Computed values

formula  symmetry  case  theory  remark  result  measured
Na2ThF6  P-62m  (10-10) surface, 20.7 Å film  r²SCAN+D4  -  computed minimum direct energy gap 7.283 eV  -
cubic aluminium nitride  F-43m  (110) facet, film thickness 9.3 Å  DFT-PBEsol  -  average nearest-neighbor distance 1.852 angstrom; z_max − z_min of the slab's atomic positions 7.749 angstrom; shortest interatomic distance d_min 1.793 angstrom  -
BiSbTe3  P-1  -  HSE06@PBE  -  computed largest Eg near the Fermi energy 0.480 eV; computed ε(lowest unoccupied) − ε(highest occupied) 0.480 eV  -
strontium bismuth oxide SrBi2O6  P-31m  (11-20) facet, film thickness 5.6 Å  DFT (LDA)  -  computed energy gap 0.79 eV  bulk SrBi2O6 (P-31m): optical gap 2.0 eV (diffuse reflectance)
Be3ZnSTe3  R3m  -  PBEsol+D3(BJ)+U  -  electron effective mass 0.35 mₑ  -
trigermanium tetranitride (Ge3N4)  P31c  point defect Si_{Ge} (site 2 of 2), sublattice concentration 1/12  PET-OMat-S (machine-learned potential)  -  substitutional energy -2.34 eV  -
body-centered cubic vanadium metal  -  (110) facet, film thickness 12.6 Å  DFT (r2SCAN)  -  computed energy gap 0.00 eV  bulk V (Im-3m): band gap 0 eV (a metal, no gap)
Cs2NiPd2Se4  Fmmm  -  DFT-PBE  -  mean atomic volume 30.4 Å^3/atom  -
magnesium cadmium zinc oxide Mg6CdZnO8  P4/mmm  point defect N_{O} (next to 6 Mg), sublattice concentration 1/16  PBE+D3(BJ)  doubtful: the moment doesn't fit the electron count, so bands are partly filled on this k-mesh  net spin magnetic moment per cell 0.775 μB; largest atomic spin magnetic moment 0.360 μB  -
magnesium aluminum boride MgAl3B8  P6/mmm  point defect In_{Mg}, sublattice concentration 1/4  rSCAN  doubtful: the k-mesh, or the interpolation on it, may be too coarse  DOS within ~0.4 eV of EF 0.110 states/eV per atom  -
Sn2SiGe3  P3m1  (11-20) facet, hydrogen-terminated film, 4.2 Å thick  DFT (r2SCAN)  -  electron affinity χ 3.05 eV  -
InGaPAs  P3m1  (11-20) facet, film thickness 8.1 Å  DFT-PBEsol  -  electron affinity χ 3.82 eV  -
Al2PAs  R3m  neutral P vacancy, 28-atom cell  TPSS  -  net spin magnetic moment per cell 1.01 μB; largest atomic spin magnetic moment 0.057 μB  -
W2SeS3  Cm  -  AM05  -  computed energy gap 0.86 eV  -
gallium aluminum antimonide GaAlSb2  P-4m2  -  TPSS  -  computed energy gap 0.49 eV  -
SiGe  P-6m2  (0001) surface, 6.5 Å film, hydrogen-capped  HSE06@PBE  -  computed energy gap 1.68 eV  Si0.5Ge0.5 (alloy, amorphous): optical gap 1.43 eV (film, hydrogenated a-Si,Ge:H, about 50 at.% Ge, magnetron sputtered, Tauc plot)
MoSTe  R3m  sheet, 4-layer slab  PBE+D3(BJ)  doubtful  work function 5.80 eV  -
β-indium(II) selenide  P6_3/mmc  -  PBE+D3(BJ)  -  length of lattice vector a 4.030 angstrom; unit-cell parameter c 16.88 angstrom  a = 4.005, c = 16.64 Å
carbon (C)  R-3m  sheet, 4-layer slab  optB86b-vdW  -  lowest Γ-point phonon frequency excluding acoustic modes (imaginary reported as negative) -31.44 cm^-1  -
Hf2CSn MAX phase  -  point defect N_{C}, 12.5% N doping  DFT (r2SCAN)  -  length of lattice vector a 3.321 angstrom; unit-cell parameter c 14.37 angstrom; mean dopant-site bond length (CN = 6) 2.272 angstrom; relative change in volume per atom -0.620 %  -
SnGeSSe  R3m  -  PET-MAD-S 1.6 (machine-learned potential)  doubtful: it relaxed to a cell whose proportions differ from the given one's by over 8%  formation enthalpy -0.29 eV atom⁻¹  -
indium gallium phosphide In4GaP5  R3m  (11-20) facet, film thickness 4.1 Å  HSE06+D3(BJ)-ATM  -  valence band maximum below the vacuum level 5.90 eV  -
CaF2  Fm-3m  -  DFT-PBEsol  -  length of lattice vector a 5.427 angstrom; crystallographic density Dx 3.245 g/cc; average nearest-neighbor distance 2.350 angstrom; average distance from F to its 4 nearest neighbors 2.350 angstrom  a = 5.46 Å (cubic), density 3.18 g/cm³ (cubic, 293 K)
AgInBi  Imm2  (100) surface, 6.4 Å film  DFT-PBEsol  -  specific surface energy 0.40 J/m²  -